Simulation summary

[VASP (PBE-D3)] CFI-type SiO2 at 270 K and 2 bar, 20% Xe in Kr, emptied to 0.02 bar: working capacity = 0.641 mmol/g, desorption percentage = 54.5 %